Relaxed structures from a DFT study of S on Te's site at the Zn core of the 30° Shockley partial in ZnTe (F-43m)

They can include metastable forms and reference structures, such as a clean host or a free molecule. Learned potentials proposed many of the starting structures, and made any amorphous part.

The defect in the dipole's cell (STe287Zn288, charge -1, net moment 1 μB), relaxed in r2SCAN:
576
Lattice="23.1802 -21.2111 1.0321 21.8721 21.2111 -1.1864 0 0 17.2967" pbc="T T T"
Te 11.876 10.114 -0.568
Zn 14.383 10.992 -0.454
Zn 29.396 11.07 -0.535
Te 29.394 13.693 -0.496
Te 16.932 6.586 -0.391
Te 24.461 6.617 -0.354
Zn 19.428 7.471 -0.354
Zn 26.939 7.52 -0.412
Te 19.413 10.125 -0.383
Te 26.913 10.157 -0.435
Zn 21.911 11.016 -0.379
Te 14.413 13.661 -0.444
Te 21.922 13.665 -0.353
Zn 16.925 14.536 -0.366
Zn 24.422 14.565 -0.386
Zn 24.538 3.975 -0.27
Zn 32.022 4.037 -0.29
Te 24.458 17.208 -0.311
Zn 19.499 18.09 -0.264
Zn 22.238 0.436 -0.08
Zn 29.683 0.505 -0.102
Zn 14.739 0.342 -0.003
Zn 19.904 -3.097 0.105
Zn 27.439 -3.098 0.145
Te 17.43 -3.986 0.17
Te 32.579 -3.891 0.271
Te 15.009 -7.521 0.355
Zn 32.566 -6.581 0.37
Zn 12.477 -3.079 0.353
Zn 10.019 -6.627 0.588
Te 10.003 -4.022 0.641
Te 40.163 -4.019 0.743
Zn 35.094 -3.009 0.686
Zn 5.09 -3.092 0.81
Te 42.821 -0.463 0.901
Te 5.176 -0.443 0.931
Te 35.196 -0.33 1.036
Zn 40.361 0.448 0.954
Zn 2.73 0.456 1.03
Te 40.534 3.093 1.188
Zn 5.512 3.972 1.279
Zn 35.419 4.023 1.414
Te 35.632 6.651 1.424
Zn 8.106 7.468 1.483
Te 10.69 2.974 1.566
Zn 30.661 7.598 1.596
Te 30.652 10.212 1.613
S 33.16 3.296 1.651
Zn 13.174 3.899 1.719
Te 13.153 6.574 1.672
Te 28.202 6.643 1.739
Te 15.65 10.121 1.72
Zn 25.66 11.041 1.735
Zn 28.159 14.581 1.685
Zn 28.254 4.002 1.837
Te 20.705 6.606 1.818
Zn 15.654 7.456 1.757
Zn 23.194 7.495 1.807
Te 23.169 10.141 1.781
Zn 18.153 11.001 1.776
Te 18.173 13.658 1.797
Te 25.662 13.68 1.765
Zn 20.678 14.548 1.815
Te 18.294 3.072 1.877
Te 25.798 3.088 1.901
Zn 20.777 3.956 1.9
Te 20.725 17.198 1.89
Zn 23.233 18.105 1.866
Zn 11.175 0.301 1.982
Te 23.503 -0.454 2.096
Te 30.958 -0.383 2.068
Zn 18.505 0.429 2.095
Zn 25.967 0.448 2.069
Te 16.057 -0.471 2.167
Te 26.147 -18.104 2.286
Zn 21.167 -17.214 2.315
Te 21.176 -3.983 2.276
Te 28.749 -3.946 2.332
Zn 16.172 -3.106 2.337
Zn 23.659 -3.099 2.261
Zn 33.19 1.005 2.312
Te 21.245 -14.568 2.393
Te 28.752 -14.576 2.405
Zn 23.753 -13.681 2.375
Te 23.776 -11.029 2.397
Zn 18.766 -10.156 2.435
Zn 26.283 -10.15 2.416
Te 18.748 -7.515 2.412
Te 26.277 -7.492 2.379
Zn 21.236 -6.628 2.363
Zn 28.783 -6.613 2.429
Zn 31.254 -3.044 2.376
Zn 16.264 -13.687 2.487
Te 31.302 -11.065 2.504
Te 16.273 -11.049 2.516
Zn 13.759 -6.645 2.531
Te 13.72 -4.029 2.483
Zn 33.809 -10.183 2.607
Te 33.824 -7.5 2.551
Zn 11.283 -10.142 2.681
Te 11.27 -7.524 2.723
Zn 36.341 -6.647 2.736
Te 36.395 -3.979 2.802
Zn 8.809 -3.1 2.847
Te 6.306 -4 2.947
Zn 38.932 -3.124 2.912
Te 8.861 -0.475 3.082
Te 39.123 -0.471 3.1
Zn 36.67 0.427 3.146
Zn 6.437 0.478 3.086
Zn 44.064 0.451 3.082
Te 1.472 -0.45 3.178
Zn 39.28 3.999 3.344
Te 6.774 3.108 3.445
Te 36.782 3.087 3.455
Zn 9.366 3.919 3.64
Zn 32.026 4.122 3.605
Zn 34.419 7.588 3.592
Te 9.352 6.591 3.67
Te 31.928 6.729 3.721
Zn 11.873 7.441 3.815
Te 11.88 10.125 3.759
Zn 29.398 11.069 3.797
Te 29.394 13.694 3.835
Te 14.512 3.05 3.938
Te 29.577 3.119 3.947
Te 16.936 6.596 3.937
Zn 26.941 7.525 3.901
Te 19.414 10.129 3.943
Te 26.913 10.16 3.889
Zn 14.386 11.001 3.872
Zn 21.912 11.019 3.947
Te 14.411 13.669 3.877
Zn 24.422 14.566 3.939
Zn 17 3.939 4.021
Te 24.462 6.619 3.97
Zn 19.432 7.477 3.974
Te 21.922 13.667 3.971
Zn 16.924 14.536 3.962
Te 24.457 17.209 4.011
Te 22.061 3.081 4.078
Zn 24.533 3.976 4.054
Zn 19.497 18.091 4.065
Zn 22.245 0.439 4.247
Zn 29.654 0.466 4.212
Te 12.357 -0.497 4.311
Te 19.783 -0.454 4.269
Te 27.213 -0.446 4.256
Zn 14.792 0.422 4.318
Te 24.941 -3.976 4.438
Zn 19.911 -3.097 4.431
Te 22.392 -18.11 4.467
Zn 24.914 -17.217 4.456
Te 24.994 -14.564 4.533
Te 22.503 -7.504 4.529
Zn 24.999 -6.626 4.529
Te 17.442 -3.991 4.498
Zn 27.433 -3.09 4.464
Te 17.505 -14.573 4.629
Zn 20.005 -13.682 4.562
Zn 27.515 -13.693 4.569
Te 20.021 -11.037 4.59
Te 27.54 -11.03 4.584
Zn 22.519 -10.152 4.558
Te 30.064 -7.492 4.605
Zn 17.496 -6.625 4.577
Te 32.599 -3.897 4.577
Zn 12.459 -3.106 4.635
Zn 30.057 -10.17 4.659
Zn 15.039 -10.148 4.69
Te 15.017 -7.523 4.682
Zn 32.568 -6.584 4.685
Te 12.541 -11.006 4.826
Zn 10.024 -6.643 4.909
Te 10.005 -4.031 4.981
Zn 35.146 -3.119 4.972
Zn 33.157 0.774 5.003
Te 40.161 -4.019 5.075
Zn 5.091 -3.093 5.129
Te 42.815 -0.461 5.236
Te 5.183 -0.445 5.239
Te 35.428 -0.474 5.31
Zn 40.351 0.448 5.291
Zn 2.736 0.457 5.347
Zn 10.042 0.301 5.406
Te 40.512 3.096 5.494
Zn 5.527 3.967 5.619
Zn 35.665 4.08 5.65
Te 35.675 6.701 5.727
Te 10.586 2.966 5.809
Te 33.18 3.267 5.824
Zn 8.114 7.45 5.841
Zn 30.674 7.562 5.915
Te 30.66 10.188 5.937
Te 13.128 6.522 5.998
Te 15.64 10.104 6.044
Zn 28.149 14.575 6.015
Zn 13.137 3.816 6.053
Zn 28.288 4.009 6.088
Te 20.709 6.607 6.144
Te 28.206 6.644 6.056
Zn 15.628 7.432 6.083
Zn 23.197 7.495 6.131
Te 23.168 10.14 6.107
Zn 18.144 10.992 6.102
Zn 25.659 11.035 6.061
Te 18.17 13.651 6.123
Te 25.656 13.672 6.091
Zn 20.676 14.545 6.141
Te 18.301 3.073 6.208
Te 25.821 3.094 6.213
Zn 20.782 3.958 6.228
Te 20.727 17.196 6.216
Zn 23.237 18.104 6.192
Te 31.095 -0.368 6.324
Te 23.507 -0.449 6.43
Zn 18.511 0.428 6.413
Zn 25.969 0.453 6.402
Te 16.062 -0.464 6.483
Te 26.155 -18.105 6.61
Zn 21.151 -17.216 6.633
Te 21.182 -3.976 6.603
Te 28.754 -3.948 6.643
Zn 16.16 -3.104 6.647
Zn 23.665 -3.094 6.585
Te 21.242 -14.569 6.714
Te 28.757 -14.581 6.736
Zn 23.75 -13.682 6.696
Te 23.775 -11.028 6.719
Zn 26.282 -10.149 6.737
Te 18.756 -7.503 6.739
Te 26.279 -7.491 6.699
Zn 21.244 -6.62 6.688
Zn 28.785 -6.612 6.745
Zn 31.247 -3.016 6.651
Zn 16.297 -13.652 6.806
Te 31.303 -11.077 6.839
Te 16.292 -11.023 6.841
Zn 18.783 -10.141 6.76
Zn 13.756 -6.629 6.845
Te 13.705 -4.012 6.799
Zn 33.804 -10.183 6.933
Te 33.821 -7.501 6.874
Zn 11.283 -10.139 7.006
Te 11.27 -7.52 7.052
Zn 36.342 -6.669 7.072
Te 36.395 -4.004 7.149
Zn 8.767 -3.063 7.153
Zn 38.923 -3.126 7.242
Te 6.287 -4.012 7.273
Te 39.091 -0.465 7.443
Zn 6.474 0.389 7.41
Zn 44.072 0.45 7.408
Te 1.482 -0.451 7.502
Te 8.87 -0.509 7.544
Zn 36.65 0.506 7.485
Zn 39.332 4.007 7.687
Te 6.756 3.055 7.783
Te 36.83 3.129 7.8
Zn 34.435 7.572 7.908
Zn 9.35 3.787 7.985
Zn 31.92 4.092 8.031
Te 9.36 6.51 8.011
Te 31.939 6.708 8.064
Zn 11.86 7.428 8.133
Te 11.874 10.113 8.08
Zn 29.404 11.058 8.116
Zn 26.946 7.517 8.226
Te 26.918 10.154 8.213
Zn 14.383 10.988 8.197
Te 14.411 13.656 8.209
Te 29.398 13.683 8.156
Te 14.498 3.012 8.266
Te 29.509 3.121 8.283
Zn 16.975 3.927 8.339
Te 16.932 6.588 8.259
Te 24.466 6.618 8.294
Zn 19.429 7.472 8.297
Te 19.412 10.126 8.268
Zn 21.911 11.016 8.272
Te 21.921 13.665 8.298
Zn 16.922 14.533 8.286
Zn 24.421 14.564 8.266
Te 24.457 17.208 8.341
Zn 29.737 0.495 8.447
Te 22.072 3.082 8.401
Zn 24.548 3.976 8.366
Zn 19.497 18.09 8.389
Te 12.341 -0.55 8.505
Te 19.776 -0.451 8.597
Te 27.282 -0.445 8.559
Zn 14.738 0.343 8.647
Zn 22.24 0.439 8.574
Te 22.386 -18.109 8.785
Zn 24.909 -17.218 8.773
Te 17.432 -3.982 8.818
Te 24.953 -3.971 8.761
Zn 19.906 -3.094 8.753
Zn 27.448 -3.095 8.777
Te 24.99 -14.564 8.855
Zn 20.016 -13.676 8.888
Zn 27.508 -13.69 8.89
Te 20.028 -11.031 8.915
Te 27.537 -11.028 8.905
Zn 22.526 -10.148 8.883
Te 22.509 -7.5 8.853
Te 30.059 -7.487 8.926
Zn 17.492 -6.618 8.901
Zn 25.006 -6.623 8.852
Te 32.577 -3.895 8.889
Te 17.517 -14.564 8.953
Zn 30.052 -10.16 8.977
Zn 15.038 -10.142 9.012
Te 15.011 -7.516 9.002
Zn 32.566 -6.584 9.007
Zn 12.477 -3.079 9.002
Te 12.542 -11.017 9.146
Zn 10.02 -6.629 9.238
Te 10.003 -4.023 9.291
Zn 35.113 -3.138 9.304
Te 40.159 -4.019 9.4
Zn 5.09 -3.093 9.462
Te 35.375 -0.457 9.629
Te 42.814 -0.463 9.559
Te 5.174 -0.444 9.582
Zn 40.352 0.449 9.618
Zn 2.727 0.456 9.682
Te 40.537 3.094 9.838
Zn 5.508 3.971 9.927
Zn 35.68 4.09 9.995
Te 35.675 6.705 10.059
Zn 8.104 7.466 10.131
Zn 33.175 0.729 10.162
Te 10.689 2.973 10.214
Te 33.172 3.287 10.24
Zn 30.677 7.561 10.249
Te 13.152 6.574 10.321
Te 30.662 10.185 10.265
Zn 28.163 14.573 10.336
Zn 13.173 3.899 10.368
Te 28.209 6.64 10.386
Zn 15.653 7.457 10.407
Te 15.647 10.122 10.373
Te 23.172 10.138 10.431
Zn 18.151 11.002 10.426
Zn 25.665 11.035 10.385
Te 18.17 13.659 10.45
Te 25.665 13.675 10.414
Te 18.3 3.073 10.527
Te 25.806 3.085 10.544
Zn 20.786 3.957 10.549
Zn 28.258 4.007 10.451
Te 20.71 6.606 10.467
Zn 23.2 7.493 10.456
Zn 20.675 14.548 10.465
Te 20.722 17.199 10.543
Zn 23.231 18.105 10.516
Zn 11.173 0.3 10.631
Te 23.526 -0.45 10.742
Te 30.965 -0.441 10.704
Zn 18.506 0.43 10.745
Zn 25.998 0.445 10.701
Te 16.057 -0.471 10.816
Te 26.141 -18.104 10.935
Te 21.183 -3.976 10.923
Zn 23.667 -3.095 10.905
Zn 21.171 -17.215 10.965
Te 21.246 -14.568 11.042
Zn 23.753 -13.683 11.023
Te 23.776 -11.03 11.045
Te 26.274 -7.498 11.026
Zn 21.244 -6.62 11.01
Te 28.741 -3.966 10.973
Zn 16.172 -3.106 10.985
Zn 31.253 -3.109 11.011
Te 28.749 -14.577 11.053
Zn 16.304 -13.651 11.129
Zn 26.282 -10.155 11.064
Zn 18.783 -10.14 11.082
Te 18.756 -7.502 11.059
Zn 28.78 -6.632 11.075
Te 13.72 -4.03 11.132
Te 31.299 -11.067 11.151
Te 16.29 -11.022 11.163
Te 33.819 -7.502 11.197
Zn 13.759 -6.647 11.18
Zn 33.806 -10.186 11.254
Zn 11.287 -10.149 11.328
Te 11.271 -7.531 11.372
Zn 36.339 -6.667 11.398
Te 36.386 -3.997 11.475
Zn 8.809 -3.102 11.496
Te 6.308 -4.007 11.596
Zn 38.921 -3.129 11.567
Te 8.86 -0.476 11.731
Zn 6.438 0.478 11.734
Zn 44.056 0.451 11.739
Te 39.086 -0.466 11.768
Te 1.465 -0.45 11.83
Zn 36.652 0.499 11.819
Zn 39.335 4.007 12.019
Te 6.773 3.109 12.092
Te 36.83 3.123 12.14
Zn 34.435 7.572 12.249
Zn 9.365 3.92 12.288
Te 9.351 6.592 12.318
Te 31.936 6.714 12.41
Te 11.878 10.128 12.408
Zn 31.911 4.107 12.468
Zn 11.872 7.443 12.463
Te 26.919 10.152 12.54
Zn 14.384 11.003 12.527
Zn 29.409 11.048 12.451
Te 14.406 13.673 12.542
Te 29.398 13.677 12.484
Te 14.513 3.05 12.585
Te 29.505 3.114 12.632
Te 16.936 6.595 12.585
Te 24.47 6.615 12.62
Zn 19.433 7.476 12.622
Zn 26.949 7.516 12.557
Te 19.415 10.128 12.59
Zn 21.913 11.017 12.594
Te 21.923 13.665 12.618
Zn 16.921 14.54 12.613
Zn 24.423 14.565 12.586
Te 22.075 3.081 12.728
Zn 17.002 3.939 12.669
Zn 24.553 3.972 12.709
Te 24.459 17.208 12.658
Zn 19.49 18.093 12.716
Te 19.79 -0.453 12.915
Te 27.245 -0.455 12.897
Zn 22.255 0.438 12.889
Zn 29.683 0.491 12.853
Te 12.357 -0.499 12.96
Zn 14.791 0.422 12.966
Te 22.385 -18.11 13.124
Zn 24.909 -17.219 13.107
Te 17.443 -3.989 13.146
Te 24.944 -3.976 13.086
Zn 19.914 -3.096 13.078
Zn 27.439 -3.104 13.109
Te 24.991 -14.565 13.183
Zn 20.013 -13.676 13.213
Zn 27.513 -13.697 13.218
Te 20.025 -11.032 13.239
Te 27.537 -11.034 13.233
Zn 22.523 -10.15 13.207
Te 22.504 -7.502 13.177
Zn 17.496 -6.625 13.226
Zn 25.001 -6.627 13.177
Te 32.581 -3.911 13.237
Te 17.514 -14.564 13.281
Zn 30.056 -10.177 13.308
Zn 15.039 -10.149 13.339
Te 15.017 -7.524 13.331
Te 30.059 -7.5 13.256
Zn 32.565 -6.601 13.338
Zn 12.458 -3.108 13.284
Te 12.542 -11.018 13.475
Zn 10.024 -6.649 13.557
Te 10.005 -4.036 13.629
Zn 35.118 -3.128 13.639
Te 40.151 -4.013 13.731
Zn 5.092 -3.093 13.775
Te 42.794 -0.458 13.89
Te 5.184 -0.445 13.886
Te 35.365 -0.45 13.967
Zn 2.738 0.457 13.994
Zn 40.327 0.451 13.96
Zn 10.043 0.3 14.054
Te 40.51 3.096 14.183
Zn 5.528 3.968 14.267
Zn 35.675 4.076 14.343
Te 35.67 6.695 14.394
Te 10.586 2.966 14.456
Zn 8.115 7.45 14.49
Zn 33.172 0.729 14.559
Te 13.127 6.522 14.645
Zn 30.684 7.54 14.609
Te 30.665 10.171 14.602
Te 33.17 3.285 14.66
Zn 13.137 3.817 14.7
Te 28.208 6.64 14.72
Zn 15.628 7.431 14.731
Te 15.641 10.103 14.693
Zn 18.145 10.992 14.749
Zn 25.659 11.033 14.708
Te 25.657 13.671 14.737
Zn 28.149 14.575 14.656
Zn 28.292 4.009 14.819
Te 20.71 6.605 14.79
Zn 23.198 7.493 14.778
Te 23.168 10.138 14.753
Te 18.172 13.65 14.769
Zn 20.677 14.545 14.787
Zn 23.239 18.104 14.837
Te 18.303 3.071 14.854
Te 25.828 3.089 14.884
Zn 20.784 3.956 14.873
Te 20.73 17.196 14.861
Te 30.955 -0.445 15.05
Zn 25.978 0.447 15.045
Te 16.063 -0.466 15.13
Te 23.513 -0.451 15.072
Zn 18.512 0.426 15.057
Zn 23.666 -3.096 15.234
Te 26.157 -18.105 15.258
Zn 21.151 -17.217 15.298
Zn 23.748 -13.684 15.348
Zn 21.243 -6.622 15.336
Te 21.182 -3.977 15.251
Te 28.733 -3.968 15.301
Zn 16.159 -3.106 15.295
Te 21.239 -14.57 15.368
Te 28.757 -14.58 15.385
Te 23.772 -11.032 15.37
Zn 26.278 -10.156 15.387
Zn 18.781 -10.143 15.408
Te 18.754 -7.504 15.387
Te 26.27 -7.499 15.35
Zn 28.776 -6.633 15.399
Te 13.705 -4.015 15.448
Zn 31.242 -3.112 15.351
Zn 16.296 -13.655 15.458
Te 31.303 -11.075 15.49
Te 16.289 -11.027 15.491
Te 33.819 -7.497 15.531
Zn 13.755 -6.632 15.495
Zn 33.805 -10.18 15.584
Zn 11.283 -10.146 15.657
Te 11.27 -7.527 15.701
Zn 36.332 -6.64 15.732
Te 36.367 -3.966 15.826
Zn 8.768 -3.063 15.799
Te 6.288 -4.013 15.918
Zn 38.906 -3.117 15.896
Te 1.484 -0.451 16.146
Te 39.046 -0.455 16.104
Zn 6.476 0.39 16.056
Zn 44.076 0.45 16.05
Te 8.871 -0.51 16.191
Zn 36.598 0.51 16.222
Te 6.759 3.055 16.43
Zn 39.284 4.005 16.367
Te 36.767 3.136 16.525
Zn 9.351 3.787 16.633
Zn 34.419 7.571 16.583
Te 9.361 6.51 16.66
Te 31.944 6.665 16.764
Zn 11.861 7.429 16.781
Te 14.497 3.011 16.912
Te 29.56 3.126 16.994
Zn 16.974 3.926 16.984
Te 22.064 3.079 17.051
Te 12.342 -0.55 17.152
Te 19.774 -0.454 17.242
Te 27.243 -0.45 17.225
Te 22.394 -18.111 17.44
Zn 24.915 -17.217 17.423
Te 24.945 -3.975 17.413
Te 24.991 -14.564 17.504
Zn 20.006 -13.681 17.54
Zn 27.51 -13.689 17.539
Zn 22.52 -10.152 17.533
Te 22.504 -7.504 17.502
Zn 25.001 -6.627 17.504
Te 17.504 -14.568 17.609
Te 20.021 -11.036 17.565
Te 27.537 -11.027 17.555
Zn 30.052 -10.158 17.629
Te 30.059 -7.484 17.58
Zn 17.489 -6.622 17.551
Zn 15.035 -10.148 17.664
Te 12.539 -11.021 17.8
